DFT results

tetragonal Tl2Cu2HfTe4 (P42/mcm) by r2SCAN+rVV10 => formation enthalpy -0.45 eV per atom
monoclinic La3Ge2Br3 (C2/m) by DFT (r2SCAN) => net spin moment 0.00 μB per atom
cubic KICl2 (Pa-3) by a fit to the RPA's screening (on r2SCAN's bands) => inverse screening length 1.21 Å⁻¹
In3Sn (Pm-3m) by DFT (r2SCAN) => theoretical energy gap 0.00 eV; vs experimental value: In3Sn (I4/mmm): band gap = 0 eV (a metal, no gap)
NaZrReH6 (F-43m) by PBEsol's harmonic phonons => zero-point renormalization of the band gap at fixed lattice parameters -382 meV, band gap renormalization at room temperature (fixed lattice) -534 meV
tetragonal RbNa2LuF6 (P42) by DFT (r2SCAN) => V/N 15.5 A^3/atom
trigonal SiI2 (P-3m1) by r2SCAN+rVV10 => maximum eigenvalue of the hole effective-mass tensor 1.18 m0, energy separation to the next band at the valence band maximum 1.61 eV, smallest vertical gap to the next band up among states near the conduction band edge 0.35 eV, minimum energy spacing between the highest and second-highest valence bands near the band edge 1.44 eV, average in-plane electron effective mass 0.25 m0
monoclinic Sr2LaSbO6 (P21/c) by hybrid DFT (HSE06) => theoretical lowest direct bandgap 5.72 eV
trigonal Ce2ZrO6 (P-3m1) by DFT (r2SCAN) => V/N 12.6 A^3/atom
B11 ZrAg (P4/nmm) by DFT (r2SCAN) => volumetric mass density 8.26 g/cc, ΔE vs. competing phases -27 meV atom⁻¹, cohesive energy 4.40 eV per atom, N(E_F) 0.55 per eV per atom
cristobalite-type BPO4, gap: G0W0 by the Bethe-Salpeter equation (on r2SCAN's bands, from G0W0's gap) => theoretical first bright exciton energy (based on the G0W0 gap) 10.67 eV
B3 BeSe by PBEsol, quasi-harmonic to first order => direction-averaged linear CTE at room temperature from PBEsol 7.2 ×10⁻⁶ K⁻¹, linear thermal expansivity α averaged from 300 K to 1000 K using the PBEsol functional 9.1 ×10⁻⁶ K⁻¹, average Grüneisen parameter at room temperature (PBEsol) 0.87, PBEsol thermal pressure coefficient at room temperature 1.67 MPa/K